Simulation summary

(101)-oriented α-cristobalite SiO2 with a single-silanol surface concentration of 4.9 × 10¹⁴ cm⁻², O atom (in a molecule with no bond to the surface; bonded to C; accepting 2 H bonds from O) of intact adsorbed MeCHO, coverage 0.61 × 10¹⁴ cm⁻² by r2SCAN on r2SCAN+rVV10 geometries (remark: at best metastable, as a reacted form is lower; less sure, as electrons probably drifted into a level that the hole pulls down) -> Bader charge of O (with the core hole, counting its charge) -0.69 e, adsorbate's gain of Bader electrons with the core hole (which overstates the charge transfer) 0.15
vacancy-compensated Ca-doped wurtzite Al0.75Sc0.25N (Ca on 6.25% of cation sites, vacancies on 2.08% of N sites), zero stress, single Al33Sc12Ca3N47 SQS, lowest-energy unconstrained switching path found, 48 f.u. reversed by r2SCAN+rVV10 -> volume per cation site (at the transition state) 23.44 Å³, c/a ratio (at the transition state) 1.533, calculated band gap (at the transition state) 1.90 eV
the gas-phase dissociative ionization e⁻ + GeMe3(OH) → GeMe3 + OH⁺ + 2 e⁻ by ωB97M-V//ωB97X-D3(BJ) (remark: not checked against measurements) -> thermochemical threshold energy at 0 K 17.52 eV
amorphous Al2O3 with 7.2 OH/nm², reaction O-H* + HfCl4 → O-HfCl3* + HCl at a full inhibitor layer of butylphosphonic acid (bound by BuPO3H2 + OH* → PC4H10O3* + H2O; 5.4 per nm²), cell footprint 1.11 nm², gas pressure set to 10 Pa by transition-state theory on ωB97M-V//r2SCAN+rVV10 (remark: not checked against measurements; from a constrained structure, not a true saddle; one patch of a glass that a learned potential made; the reference layer relaxed to a lower form; the slab has a lower form; with estimated vibrations) -> log10 of the rate constant of the reaction from the adsorbed state in s⁻¹ (250 °C) -48.5
gas-phase reaction [MnBr2]2 → 2 MnBr2 by ωB97M-V//PBE0-D3(BJ) (remark: not checked against measurements; spin-contaminated; a ground state's spin is unsure) -> dissociation enthalpy at 298 K 148.4 kJ/mol, Gibbs energy of reaction at 298 K and 1 bar 98 kJ/mol, Gibbs energy of reaction at 500 K and 1 bar 63 kJ/mol, Gibbs energy of reaction at 700 K and 1 bar 28 kJ/mol
clean Cu(111), ordered monolayer of the phosphonic acid C12H24F3O3P (R-PO(OH)2 → RPO3H* + ½ H2, R = 12,12,12-trifluorododecyl), packing density 3.64 molecules/nm², 1 per supercell by optB88-vdW on rev-vdW-DF2 geometries (remark: not checked against measurements; noisy by about 0.05 eV) -> work function of the uncoated surface 5.08 eV
ordered Hf0.5Zr0.5O2 (Pc, no. 7), nearest-neighbor C_O–C_O pair, polar o-phase, Hf/Zr on alternating (001) planes, q = -2, at sites O (2 Hf at 2.12–2.24 Å, 2 Zr at 2.15–2.26 Å) and O (2 Zr at 2.03–2.16 Å, 1 Hf at 2.13 Å) by r2SCAN meta-GGA (remark: such values missed their lab check, which had only other elements; the frozen core may make Hf's shifts 10 to 20% too large) -> initial-state Hf 4f binding-energy shift from the perfect crystal (one atom 2.1 Å from the defect's centre) -1.11 eV, initial-state Hf 4f binding-energy shift from the perfect crystal (one atom 3.0 Å from the defect's centre) -0.24 eV, initial-state Hf 4f binding-energy shift from the perfect crystal (one atom 3.5 Å from the defect's centre) -0.39 eV
4H-SiC, nearest-neighbor B_Si–V_C pair, polytype 4H, total charge Q = +1, local symmetry C_3v by RPBE at r2SCAN's lattice -> mean distance from B to 3 C neighbours (for the defect's B) 1.632 Å
amorphous InGaZnO4 of low density (4.75 g/cm³), Ga atom (bonded to 5 O; 2.73 Å from the defect) at an O vacancy (charge +2; the missing O was bonded to 3 In and 1 Ga; nearest metals In at 2.4 Å, In at 2.6 Å, Ga at 2.7 Å, In at 3.0 Å and Zn at 3.6 Å) by r2SCAN meta-GGA (remark: such values missed their lab check; a learned potential made the glass; the structure isn't a minimum in HSE06; includes a lasting rearrangement of the glass) -> quadrupole coupling C_Q of ⁷¹Ga -21.0 MHz, field-gradient asymmetry η 0.61
c-CH2CH2CH2CH2CHCH/Ru(10-11) by optB88-vdW//rev-vdW-DF2 (remark: the same calculation in rev-vdW-DF2 missed its lab check) -> adsorption energy (negative if bound) -1.61 eV, formation energy (against CH4(g) and H2(g)) 3.60 eV
hydrogenated amorphous silicon carbonitride (SiCN:H) with 21% H (modelled as Si46N32C26H28), one HCl molecule, at one cell's lowest site, centred 2.33 Å from the nearest atom of the undisturbed glass, closest contact H to H 1.31 Å by r2SCAN on r2SCAN+rVV10 geometries (remark: not checked against measurements; the glass is a bond-switching model; for the intact gas, which may also react with the glass) -> solution energy (from the free gas, negative if bound) 0.05 eV
Mo(321) with an adlayer of H atoms, cell cross-section 1.11 nm^2 by r2SCAN+rVV10//rev-vdW-DF2 -> mean formation energy per adsorbate (16.2 per nm², against H2(g)) -0.76 eV, mean formation energy per adsorbate (21.6 per nm², against H2(g)) -0.62 eV, mean formation energy per adsorbate (23.4 per nm², against H2(g)) -0.55 eV